DFT results

Q: What does TM give for intermetallic Pt5Cd in Cmmm, No. 65?
A: The density of states N(E) averaged over approximately E_F ± 0.2 eV is 0.914 states/eV per atom.

Task: estimate the r2SCAN+SOC result for intermetallic Nb3Mo5 in P4/mmm, No. 123.
Answer: density of states N(E) averaged over approximately E_F ± 0.2 eV 0.475 states/eV per atom

Q: What does r2SCAN+D3(BJ)+SOC give for 1T-vanadium(IV) selenide (P = 0.5 GPa)?
A: The density of states N(E) averaged over approximately E_F ± 0.2 eV is 0.517 states/eV per atom, the largest atomic spin magnetic moment is 1.316 Bohr magnetons and the highest atom-resolved orbital moment m_L in absolute value is 0.026 Bohr magnetons.

Q: What does WC give for Sc4Sb3Se in Cmmm, No. 65 ((001) in-plane biaxial strain of +1%)?
A: The density of states N(E) averaged over approximately E_F ± 0.2 eV is 0.338 states/eV per atom.

Q: What does HSE06 hybrid DFT give for intermetallic Fe2Co3Ni4 in C2/m, No. 12?
A: The density of states N(E) averaged over approximately E_F ± 0.2 eV is 0.279 states/eV per atom, the spin polarisation near the Fermi level is -25.92 % and the largest atomic spin magnetic moment is 3.276 Bohr magnetons.

Task: estimate the revTPSS result for intermetallic HfZrNi2Au in Cmmm, No. 65 ((001) in-plane biaxial strain of -1%) (remark: doubtful).
Answer: density of states N(E) averaged over approximately E_F ± 0.2 eV 0.605 states/eV per atom

Q: What does GGA-PBEsol give for PrNiSi (praseodymium nickel silicide) in P4/nmm, No. 129?
A: The density of states N(E) averaged over approximately E_F ± 0.2 eV is 2.378 states/eV per atom, the spin polarisation near the Fermi level is 72.23 % and the largest atomic spin magnetic moment is 1.965 Bohr magnetons.

Task: estimate the r2SCAN meta-GGA result for titanium monosulphide in P-6m2, No. 187.
Answer: density of states N(E) averaged over approximately E_F ± 0.2 eV 0.163 states/eV per atom and average v_F 2.537 10⁵ m/s

Task: estimate the AM05 result for intermetallic UCuSn in P63/mmc, No. 194 ((0001) in-plane biaxial strain of +1%).
Answer: density of states N(E) averaged over approximately E_F ± 0.2 eV 1.404 states/eV per atom, spin polarisation near the Fermi level 38.38 % and largest atomic spin magnetic moment 2.331 Bohr magnetons

Task: estimate the r2SCAN meta-GGA result for ZrFePb2O6 (zirconium iron lead oxide) in Fm-3m, No. 225 (keeping the TiFePb2O6 lattice).
Answer: density of states N(E) averaged over approximately E_F ± 0.2 eV 0.363 states/eV per atom, spin polarisation near the Fermi level -100 % and largest atomic spin magnetic moment 1.658 Bohr magnetons

Task: estimate the LDA (VWN) result for intermetallic CoPt2 in I4/mmm, No. 139.
Answer: density of states N(E) averaged over approximately E_F ± 0.2 eV 1.013 states/eV per atom, average v_F 4.081 10⁵ m/s, spin polarisation near the Fermi level -40.38 % and largest atomic spin magnetic moment 1.909 Bohr magnetons

Q: What does PBEsol+SOC give for intermetallic FeSnAl in I4mm, No. 107?
A: The density of states N(E) averaged over approximately E_F ± 0.2 eV is 0.220 states/eV per atom, the largest atomic spin magnetic moment is 1.169 Bohr magnetons and the highest atom-resolved orbital moment m_L in absolute value is 0.043 Bohr magnetons.

Task: estimate the GGA-PBEsol result for intermetallic Co4AgCu in Amm2, No. 38.
Answer: density of states N(E) averaged over approximately E_F ± 0.2 eV 0.993 states/eV per atom, spin polarisation near the Fermi level -68.42 %, VRH shear modulus G 64.46 GPa, Hill Young's modulus E_H 173.7 GPa, largest atomic spin magnetic moment 1.724 Bohr magnetons and Poisson's ratio (Voigt–Reuss–Hill average) 0.347

Task: estimate the BEEF-vdW result for FeB-type titanium monoboride (ε_[100] = +3%, uniaxial).
Answer: density of states N(E) averaged over approximately E_F ± 0.2 eV 0.514 states/eV per atom, elastic strain energy 10.78 meV atom⁻¹ and stress along the uniaxial loading direction (positive for tension) 10.89 GPa

Task: estimate the r2SCAN meta-GGA result for CdMnSi (cadmium manganese silicide) in P4/nmm, No. 129 (remark: not the ground state).
Answer: density of states N(E) averaged over approximately E_F ± 0.2 eV 0.441 states/eV per atom, spin polarisation near the Fermi level -10.11 %, VRH shear modulus G 37.90 GPa, Hill Young's modulus E_H 97.06 GPa, C11 132.2 GPa and C12 22.32 GPa

Task: estimate the revTPSS result for YB2C2 in P4/mbm.
Answer: density of states N(E) averaged over approximately E_F ± 0.2 eV 0.179 states/eV per atom

Q: What does r2SCAN meta-GGA give for intermetallic URuIn5 in P4/mmm, No. 123 (remark: not the ground state)?
A: The density of states N(E) averaged over approximately E_F ± 0.2 eV is 0.785 states/eV per atom, the spin polarisation near the Fermi level is 46.57 % and the largest atomic spin magnetic moment is 2.606 Bohr magnetons.

Q: What does HSE06 hybrid DFT give for Ta6C3N in R3, No. 146?
A: The density of states N(E) averaged over approximately E_F ± 0.2 eV is 0.340 states/eV per atom.

Task: estimate the r2SCAN meta-GGA result for intermetallic ScPtAgAl in F-43m, No. 216 (keeping the ScPtCuAl lattice).
Answer: density of states N(E) averaged over approximately E_F ± 0.2 eV 0.410 states/eV per atom, average v_F 6.159 10⁵ m/s, VRH shear modulus G 49.54 GPa, Hill Young's modulus E_H 137.2 GPa, C11 233.4 GPa and C12 180.9 GPa

Q: What does OFR2 give for YPd6Sb (yttrium palladium antimonide) in P4/mmm, No. 123 (ε_[001] = +2.4%, uniaxial)?
A: The density of states N(E) averaged over approximately E_F ± 0.2 eV is 0.424 states/eV per atom.

Q: What does HISS give for Ti3SbO2 in P-3m1, No. 164 (P = 3 GPa)?
A: The density of states N(E) averaged over approximately E_F ± 0.2 eV is 0.487 states/eV per atom.

Q: What does HSE06 hybrid DFT give for Sn2GeSiP4 in I-4?
A: The density of states N(E) averaged over approximately E_F ± 0.2 eV is 0.077 states/eV per atom.

Task: estimate the optB88-vdW result for HfTa2S2Se4 in P3m1, No. 156.
Answer: density of states N(E) averaged over approximately E_F ± 0.2 eV 0.609 states/eV per atom

Task: estimate the N12-SX result for Cr2B in I4/mcm.
Answer: density of states N(E) averaged over approximately E_F ± 0.2 eV 0.373 states/eV per atom

Q: What does TPSS give for intermetallic Ta5Cr2 in R-3m, No. 166 ((0001) in-plane biaxial strain of +1.5%)?
A: The density of states N(E) averaged over approximately E_F ± 0.2 eV is 1.054 states/eV per atom.

Task: estimate the r2SCAN meta-GGA result for CuGe2SSe2 in Imm2, No. 44.
Answer: density of states N(E) averaged over approximately E_F ± 0.2 eV 0.330 states/eV per atom

Q: What does EV93 give for intermetallic Sc2Ni2Zn in Immm, No. 71?
A: The density of states N(E) averaged over approximately E_F ± 0.2 eV is 0.644 states/eV per atom.

Q: What does GGA-PBEsol give for Pb2RuTaO6 (lead ruthenium tantalum oxide) in P4/mmm, No. 123 ((110) in-plane biaxial strain of -2%)?
A: The density of states N(E) averaged over approximately E_F ± 0.2 eV is 0.330 states/eV per atom, the spin polarisation near the Fermi level is -32.53 %, the largest atomic spin magnetic moment is 0.514 Bohr magnetons, the elastic strain energy is 10.04 meV atom⁻¹ and the average in-plane stress (σ_xx + σ_yy)/2 (tensile > 0) is -6.245 GPa.

Q: What does optB88-vdW give for intermetallic Ag6Sn in R-3m, No. 166?
A: The density of states N(E) averaged over approximately E_F ± 0.2 eV is 0.270 states/eV per atom.

Q: What does vdW-DF2 give for HfNi5As (hafnium nickel arsenide) in P4/mmm, No. 123 (keeping the TiNi5As lattice)?
A: The density of states N(E) averaged over approximately E_F ± 0.2 eV is 0.441 states/eV per atom.

Task: estimate the HSE06 hybrid DFT result for Zr2GeC MAX phase in P63/mmc (+2.25% biaxial strain in the (0001) plane).
Answer: density of states N(E) averaged over approximately E_F ± 0.2 eV 0.309 states/eV per atom, elastic strain energy 15.00 meV atom⁻¹ and average in-plane stress (σ_xx + σ_yy)/2 (tensile > 0) 6.255 GPa

Task: estimate the GGA-PBEsol result for MgCu2O3 (magnesium copper oxide) in Cmmm, No. 65.
Answer: density of states N(E) averaged over approximately E_F ± 0.2 eV 0.366 states/eV per atom